Calculated properties

According to r2SCAN+rVV10 with HSE06 band edges, WB₂(101̄2)/SrS(100) (remark: this method failed a lab check: a barrier's change between two metals on one substrate) has an electron Schottky barrier of 1.61 eV and a hole Schottky barrier of 1.80 eV.
According to r2SCAN+rVV10 with HSE06 band edges, TiW(100) [bcc (100)]/MgO(100) (remark: this method failed a lab check: a barrier's change between two metals on one substrate) has an electron Schottky barrier of 1.94 eV and a hole Schottky barrier of 4.75 eV.
According to r2SCAN+rVV10 with HSE06 band edges, AuSn(0001)/hexagonal Si₃N₄(101̄0) (remark: this method failed a lab check: a barrier's change between two metals on one substrate) has an electron Schottky barrier of 3.98 eV and a hole Schottky barrier of 1.81 eV.
At the r2SCAN+rVV10 with HSE06 band edges level, the AlSb(110)/CdZnTe₂(112) [zincblende (110)] heterojunction shows a ΔE_v (AlSb relative to CdZnTe₂) of 0.297 eV and a ΔE_c (AlSb relative to CdZnTe₂) of 0.322 eV.
At the HSE06 with r2SCAN's spin-orbit shift level, monolayer WSeS stacked on monolayer PtTeS shows a theoretical energy gap of PtTeS of 1.23 eV and a theoretical energy gap of WSeS of 1.90 eV.
At the r2SCAN+rVV10 with HSE06 band edges level, the ZnSe(110)/RbLuS₂(101̄4) heterojunction shows a ΔE_v (ZnSe relative to RbLuS₂) of 0.131 eV and a ΔE_c (ZnSe relative to RbLuS₂) of -0.760 eV.
At the r2SCAN meta-GGA level, hydrogen in nickel at 600 K shows a ΔG_seg at grain boundaries of -0.286 eV, a ΔE_seg (deepest site) of -0.306 eV and an excess volume per solute atom of 2.16 Å^3.
According to r2SCAN+rVV10 with HSE06 band edges, the GaSb(110)/RbTmO₂(101̄4) heterojunction (remark: 4f levels left out) has a ΔE_v (GaSb relative to RbTmO₂) of 2.50 eV and a ΔE_c (GaSb relative to RbTmO₂) of -2.00 eV.
According to r2SCAN+rVV10 with HSE06 band edges, the CaF₂(111)/Sc₂Si₂O₇(110) heterojunction has a ΔE_v (CaF₂ relative to Sc₂Si₂O₇) of -1.92 eV and a ΔE_c (CaF₂ relative to Sc₂Si₂O₇) of 1.18 eV.
According to r2SCAN+rVV10, Fm-3m TiN(100) on Cmcm CrB(111), fit 3 has a work of separation (WoS) of 2.43 J/m^2, a shortest interatomic distance across the interface of 2.22 angstrom and a contact potential of -2.37 eV.
According to r2SCAN+rVV10, Hg7CdGa16O32 in P-43m has an E_form of -1.66 eV atom⁻¹.
According to r2SCAN+rVV10, LiBr(100) on Dy₂O₂Te(101) has a work of separation (WoS) of 0.771 J/m^2, a shortest interatomic distance across the interface of 1.87 angstrom and a potential step due to the interface dipole of 1.02 eV.
According to r2SCAN+rVV10, Cu(111) on TaBO₄(110) (remark: this method failed a lab check: work of separation) has a work of separation (WoS) of 1.01 J/m^2.
At the r2SCAN+rVV10 with HSE06 band edges level, the YAlO₃(001)/La₂Zr₂O₇(110) heterojunction shows a ΔE_v (YAlO₃ relative to La₂Zr₂O₇) of -0.457 eV and a ΔE_c (YAlO₃ relative to La₂Zr₂O₇) of 1.35 eV.
According to r2SCAN+rVV10, Cu(100) on CaTiO₃(010) has a shortest interatomic distance across the interface of 2.04 angstrom and a potential step due to the interface dipole of 0.477 eV.
At the r2SCAN+rVV10 level, AlNbO₄(110) on La₂Hf₂O₇(110) shows a work of separation (WoS) of 1.15 J/m^2, a shortest interatomic distance across the interface of 1.85 angstrom and a potential step due to the interface dipole of 1.12 eV.
At the r2SCAN+rVV10 level, MgCl₂(0001) on BeSe(110) shows a work of separation (WoS) of 0.157 J/m^2, a shortest interatomic distance across the interface of 3.50 angstrom and a potential step due to the interface dipole of -0.0285 eV.
At the r2SCAN+rVV10 level, Bi₂CuSc₄ in No. 115 shows an E_form of -0.45 eV atom⁻¹.
According to a dielectric-dependent hybrid + SOC, the NaSbO₃–LaAlO₃ heterointerface, strained to NdGaO₃ (001) has a ΔE_v (NaSbO₃ relative to LaAlO₃) of -0.915 eV, a theoretical energy gap of NaSbO₃ of 3.60 eV and a theoretical energy gap of LaAlO₃ of 5.44 eV.
At the r2SCAN+rVV10 level, IrO₂(100) on V₂AlC(0001) shows a work of separation (WoS) of 5.69 J/m^2, a shortest interatomic distance across the interface of 1.85 angstrom and a contact potential of 1.21 eV.
According to r2SCAN+rVV10 with HSE06 band edges, a MoSi₂(110) contact to ML GaSe (remark: this method failed a lab check: a barrier's change between two contacts, against spectra) has an electron Schottky barrier of 0.595 eV and a hole Schottky barrier of 2.39 eV.
According to r2SCAN+rVV10 with HSE06 band edges, the SnO₂(101)/ScAlN₂(100) [wurtzite (11-20)] heterojunction, fit 3 has a ΔE_v (SnO₂ relative to ScAlN₂) of -0.822 eV and a ΔE_c (SnO₂ relative to ScAlN₂) of -2.18 eV.
According to r2SCAN+rVV10 with HSE06 band edges, Ti₅Si₄(001)/NaI(100) (remark: this method failed a lab check: a barrier's change between two metals on one substrate) has an electron Schottky barrier of 1.33 eV and a hole Schottky barrier of 3.14 eV.
At the r2SCAN+rVV10 with HSE06 band edges level, the AlP(110)/Y₆WO₁₂(112̄0) heterojunction, fit 4 shows a ΔE_v (AlP relative to Y₆WO₁₂) of 0.980 eV and a ΔE_c (AlP relative to Y₆WO₁₂) of -1.17 eV.